Task: estimate the HSE06 on r²SCAN geometries result for a Zn atom (with a share of the trapped electrons; neighbours O at 1.94, 1.96 and 2.09 Å; nearest metal In at 2.66 Å; 1.96 Å from the defect) at an O vacancy (charge 0; the missing O was bonded to 1 In, 2 Ga and 1 Zn; nearest metals In at 1.6 Å, Zn at 2.0 Å, Ga at 2.3 Å, Ga at 2.5 Å and Ga at 2.8 Å) in amorphous InGaZnO4 (remark: such values missed their lab check; a learned potential made the glass).
Answer: ⁶⁷Zn NQCC (C_Q) 12.5 MHz and asymmetry ηQ of the quadrupole coupling tensor 0.76